Simulation summary

r2SCAN0 run on Cu2AlGaSSe3 in P1 finished: calculated minimum direct band gap = 2.903 eV
TASK run on SrAsP₂ in No. 2, on the lattice of BaAsP2 finished: calculated minimum direct band gap = 1.810 eV
TPSS run on HgCd₂SSe₂ in No. 44 finished: calculated minimum direct band gap = 0.271 eV
HSE06+D3 run on C₃H₉ClSi in No. 11, at 1 GPa finished: calculated minimum direct band gap = 7.487 eV
DD-RSH-CAM run on MgMoN₂ in No. 194, +1.5% shear strain between [11-20] and [0001] finished: calculated minimum direct band gap = 2.496 eV, median energy of optical excitations = 6.002 eV
MN12-SX run on Ba₂CaMgCd₂Sb₂As₂ in No. 8 finished: calculated minimum direct band gap = 1.138 eV
M06 run on LaSc₃As₄Se₄ in No. 6, +2.25% biaxial strain in the (010) plane finished: calculated minimum direct band gap = 1.807 eV
r²SCAN run on cobalt sesquioxide in No. 206 finished: calculated minimum direct band gap = 0.898 eV